Calculations on Sn substituting for In (next to 2 As and 2 P) in In3Ga3PAs5 [Pm] (1 in 6) with DFT-PBEsol (remark: doubtful) yield an energy of substitution of 0.85 eV.

With HISS, we obtain for the (100) surface of CoPt2 [I4/mmm] (6.7 Å film) a magnetization M of 0.96 μB/atom.

With DFT-PBEsol, we obtain for the (100) face of GaPtLa2 [P2_1/m] (5.7 Å thick film) a specific surface energy of 0.84 J/m².

Calculations on the point defect Mg(Ag) (site 1 of 2) in BiAg3Se4 [I-42m] (1 in every 12 substituted) with DFT-r2SCAN yield an energy of substitution of -2.59 eV.

Calculations on the point defect Sr(Y) in CuAgY [I4mm] (1 in every 9 substituted) with DFT-r2SCAN yield a unit cell dimension a of 3.594 Å, a unit-cell edge length c of 9.164 Å, an average distance from the impurity site to the 10 nearest atoms of 3.073 Å and a volume change per atom of 1.722 %.

Calculations on a (010) film of InPt5 (approx. thickness 12 Å, Cu instead of the outermost Pt) with DFT-HSE06 yield an electronic DOS in a window of about ±0.2 eV centered on the Fermi energy of 0.339 states/eV per atom.

With r²SCAN+rVV10, we obtain for PbNiF6 [R-3] a largest single-site spin moment (m_max) of 1.745 Bohr magnetons.

Calculations on the neutral point defect F(i) in GaCuSiO4 [I2_12_12_1] (28-atom supercell, elemental reference states) with DFT-PBEsol yield a formation energy of -2.16 eV.

With DSH, we obtain for AlB2P2As [P2_1] a theoretical max. energy gap near EF of 0.899 eV and a theoretical gap between the highest occupied and lowest unoccupied levels of 0.899 eV.

With MS-PBEl, we obtain for AlCu2Ni [I-4m2] a theoretical Eg of 0.00 eV.

Calculations on the (100) face of AlGa3P3As [Pmm2] (9.7 Å thick film) with DFT-HSE06 yield an average nearest-neighbor distance of 2.362 Å, a film thickness measured between the outermost atomic centers of 8.434 Å and a minimum atomic pair distance r_min of 2.328 Å.

With vdW-DF-cx, we obtain for the (100) surface of NaOsO3 [Pnma] (10.7 Å film) (remark: doubtful: it includes the strain energy of another functional's geometry) a specific surface energy of 1.40 J/m².

Calculations on a sheet of tin sesquiselenide [R-3m] (layer number N = 1) with HSE06+D3(BJ) (remark: doubtful) yield a workfunction of 5.07 eV.

With DFT-r2SCAN, we obtain for the point defect Zr(Mg) in magnesium silicide [Fm-3m] (3.85% Zr substitution) (remark: doubtful: the cells may be in different spin or electronic states, so their differences needn't come from the stated change) a theoretical max. energy gap near EF of 0.667 eV. In the lab, undoped Mg2Si (cubic, Fm-3m) shows a band gap of 0.77 eV.

With DFT-r2SCAN, we obtain for the point defect Bi(Sn) in SnCs2Cl2At2 [I4/mmm] (1 in every 5 substituted) (remark: doubtful) an energy of substitution of 1.42 eV.

With DFT (LDA), we obtain for a sheet of CdLiI3 [C2/m] (2L) an electron affinity (EA) of 3.88 eV.

With DFT-HSE06, we obtain for Al2MgS2Se2 [P1] a theoretical Eg of 3.99 eV.

With HSE06+D3(BJ), we obtain for Sb substituting for As (site 1 of 4) in anorpiment (As2S3) [P-1] (1 in 16) (remark: doubtful: it includes the strain energy of another functional's geometry) an energy of substitution of -0.24 eV.

Calculations on a (100) film of PdPtBa2 (≈11-Å-thick layer, indices in the ordered crystal's lattice basis) with DFT-r2SCAN yield a workfunction of 2.55 eV.

Calculations on a neutral Kr interstitial in Zr2CuAs4 [P-4m2] (28-atom cell) with DFT-PBEsol yield an electronic DOS in a window of about ±0.4 eV centered on the Fermi energy of 0.310 states/eV per atom.

With r²SCAN+D3(BJ)-ATM, we obtain for AsS2 [C2] an average electron effective mass of 1.24 mₑ.

With DFT-PBEsol, we obtain for a neutral Sb-on-B antisite (site 2 of 2) in InGa2B2Sb5 [Cm] (30-atom cell) an electronic DOS in a window of about ±0.4 eV centered on the Fermi energy of 0.190 states/eV per atom.

Calculations on chalcopyrite GaInSb2 with DFT-r2SCAN yield a volume per atom of 31.9 Å³/atom.

With r²SCAN+D3(BJ), we obtain for the neutral point defect As(Pd) (11-fold site) in Pd5ZrAs [P4/mmm] (28 atoms per supercell) an electronic DOS in a window of about ±0.4 eV centered on the Fermi energy of 0.422 states/eV per atom.